At the r2SCAN meta-GGA level, orthorhombic CrS₃Sm in Pnma (600 K) shows a size of cubic forces relative to harmonic forces in per cent for classical thermal motion of 22, a percentage contribution of four-phonon processes to the scattering of heat-carrying phonons of 10 and a tunnelling contribution as a percentage of thermal conductivity of 12.

According to r2SCAN+rVV10, cubic Cl₂Hg₃Se₂ in I2₁3 (300 K) has a size of cubic forces relative to harmonic forces in per cent for classical thermal motion of 22, a percentage contribution of four-phonon processes to the scattering of heat-carrying phonons of 29 and a tunnelling contribution as a percentage of thermal conductivity of 20.